Computed values

Calculations on trigonal CuAg₈ (P3̄1m, #162) with PBEsol yield a mean density of states in a window of roughly ±0.2 eV centred on E_F of 0.237 states/eV per atom, a Hill shear modulus of 32.80 GPa, a Hill-averaged Young's modulus of 90.34 GPa, an elastic stiffness c11 of 179.7 GPa, an elastic stiffness c12 of 100.3 GPa and an elastic stiffness c13 of 86.55 GPa.

With HSE06, we obtain for hexagonal Co₃IrNb₂(101̄0) surface (P6₃/mmc, #194) (8.2 Å thick) a mean density of states in a window of roughly ±0.2 eV centred on E_F of 0.655 states/eV per atom.

With HSE06, we obtain for tetragonal ZnCr₄V₅(101) surface (P4/mmm, #123) (5.7 Å thick) a mean density of states in a window of roughly ±0.2 eV centred on E_F of 0.557 states/eV per atom.

Calculations on rhombohedral Fe₆MgGe₄(0001) surface (R3̄m, #166) (19.5 Å thick) with r²SCAN yield a mean density of states in a window of roughly ±0.2 eV centred on E_F of 0.413 states/eV per atom, a near-E_F spin polarization of -11.00 % and a maximum site-projected spin moment of 2.815 μB.

With HSE06, we obtain for Mg4IrCu (P4/mmm) a mean density of states in a window of roughly ±0.2 eV centred on E_F of 0.243 states/eV per atom.

With HSE06, we obtain for trigonal Rh₃MnSc₂(101̄0) surface (P3̄m1, #164) (11.5 Å thick) a mean density of states in a window of roughly ±0.2 eV centred on E_F of 0.293 states/eV per atom, a near-E_F spin polarization of -14.94 % and a maximum site-projected spin moment of 4.312 μB.

Calculations on tetragonal Ru₄Zr₅Sc(101) surface (P4/mmm, #123) (12.7 Å thick) with PBEsol yield a mean density of states in a window of roughly ±0.2 eV centred on E_F of 0.904 states/eV per atom.

With r²SCAN, we obtain for HfTiMoPd (P4mm) a mean density of states in a window of roughly ±0.2 eV centred on E_F of 0.641 states/eV per atom and a mean Fermi speed of 3.917 10⁵ m/s.

With PBEsol, we obtain for orthorhombic W₂GeSi₃(010) surface (Immm, #71) (4.0 Å thick) a mean density of states in a window of roughly ±0.2 eV centred on E_F of 1.068 states/eV per atom.

With HSE06, we obtain for the (100) surface of Sc3Pt2Al (Immm) (7.1 Å film) a mean density of states in a window of roughly ±0.2 eV centred on E_F of 0.482 states/eV per atom.

Calculations on the (10-10) surface of Zr3Ru2NiGa3 (P-62m) (6.1 Å film) with optPBE-vdW yield a mean density of states in a window of roughly ±0.2 eV centred on E_F of 0.644 states/eV per atom.

With rMS-RPBEl, we obtain for tetragonal Rh₂BaB₂(101) surface (I4/mmm, #139) (7.3 Å thick) (remark: doubtful) a mean density of states in a window of roughly ±0.2 eV centred on E_F of 0.353 states/eV per atom.

Calculations on the (010) surface plane of orthogersdorffite (nickel arsenide sulfide) (11.2 Å thick) with r2SCAN+rVV10 yield a mean density of states in a window of roughly ±0.2 eV centred on E_F of 0.550 states/eV per atom.

With PBEsol, we obtain for orthorhombic PdSr₃Ba₂(100) surface (Immm, #71) (8.8 Å thick) a mean density of states in a window of roughly ±0.2 eV centred on E_F of 1.077 states/eV per atom.

Calculations on a (110) film of BaZn (about 11 Å thick, with Zr for the outermost Ba) with r²SCAN yield a mean density of states in a window of roughly ±0.2 eV centred on E_F of 1.060 states/eV per atom.

With PBEsol, we obtain for rhombohedral Zr₂S₃(112̄0) surface (R3̄, #148) (9.2 Å thick) a mean density of states in a window of roughly ±0.2 eV centred on E_F of 0.372 states/eV per atom.

Calculations on triclinic Zr₄HfN(110) surface (P1̄, #2) (7.4 Å thick) with PBEsol yield a mean density of states in a window of roughly ±0.2 eV centred on E_F of 0.994 states/eV per atom.

Calculations on rhombohedral CuAg₃(112̄0) surface (R3̄m, #166) (12.7 Å thick) with r²SCAN yield a mean density of states in a window of roughly ±0.2 eV centred on E_F of 0.297 states/eV per atom.

Calculations on tetragonal InAu₂Pd(100) surface (I4̄m2, #119) (10.3 Å thick) with HSE06 (remark: doubtful) yield a mean density of states in a window of roughly ±0.2 eV centred on E_F of 0.374 states/eV per atom.

With HSE06, we obtain for a thin film exposing the (112̄0) face of Sn₂AgPd (≈10 Å thick, Sn → Sb substitution at the outermost Sn sites) a mean density of states in a window of roughly ±0.2 eV centred on E_F of 0.279 states/eV per atom.

With LDA, we obtain for orthorhombic Ni₂Co₂GeSi₃(110) surface (Fmm2, #42) (11.0 Å thick) a mean density of states in a window of roughly ±0.2 eV centred on E_F of 0.587 states/eV per atom and a maximum site-projected spin moment of 0.000 μB.

Calculations on the (100) surface of Ti2IrGe2 (P4/mnc) (12.8 Å film) with r²SCAN yield a mean density of states in a window of roughly ±0.2 eV centred on E_F of 0.568 states/eV per atom.

With vdW-DF3-opt1, we obtain for hexagonal Rh₃MgCa₂(101̄0) surface (P6₃/mmc, #194) (14.2 Å thick) a mean density of states in a window of roughly ±0.2 eV centred on E_F of 0.899 states/eV per atom.

With HSE06, we obtain for monoclinic Cu₂Co (P2/m, #10) a mean density of states in a window of roughly ±0.2 eV centred on E_F of 0.219 states/eV per atom, a near-E_F spin polarization of -7.23 % and a maximum site-projected spin moment of 2.216 μB.

With PBEsol, we obtain for tetragonal PbCa (P4/mmm, #123) a mean density of states in a window of roughly ±0.2 eV centred on E_F of 0.379 states/eV per atom.

Calculations on the (110) surface of PuAs (Fm-3m) (12.2 Å film) with PBEsol yield a mean density of states in a window of roughly ±0.2 eV centred on E_F of 3.947 states/eV per atom, a near-E_F spin polarization of 98.65 % and a maximum site-projected spin moment of 5.201 μB.

With optB88-vdW, we obtain for orthorhombic GaCu₂Y₂(110) surface (Cmmm, #65) (11.6 Å thick) a mean density of states in a window of roughly ±0.2 eV centred on E_F of 0.694 states/eV per atom.

Calculations on orthorhombic In₅TaTi₆(010) surface (Cmmm, #65) (6.6 Å thick) with r²SCAN yield a mean density of states in a window of roughly ±0.2 eV centred on E_F of 1.422 states/eV per atom.

Calculations on the (001) surface of RuIr (Pmma) (18.8 Å film) with HSE06 (remark: doubtful) yield a mean density of states in a window of roughly ±0.2 eV centred on E_F of 0.807 states/eV per atom.

With LDA, we obtain for tetragonal Ga₂ZnCuLa(100) surface (I4̄m2, #119) (8.5 Å thick) a mean density of states in a window of roughly ±0.2 eV centred on E_F of 0.657 states/eV per atom.

Calculations on orthorhombic Al₃Ga₃Zn₂(010) surface (Immm, #71) (9.9 Å thick) with vdW-DF3-opt2 (remark: doubtful) yield a mean density of states in a window of roughly ±0.2 eV centred on E_F of 0.383 states/eV per atom.

With r²SCAN, we obtain for monoclinic CrCu₂Na₂Te₄ (C2/m, #12) a mean density of states in a window of roughly ±0.2 eV centred on E_F of 0.296 states/eV per atom, a near-E_F spin polarization of 7.15 % and a maximum site-projected spin moment of 3.312 μB.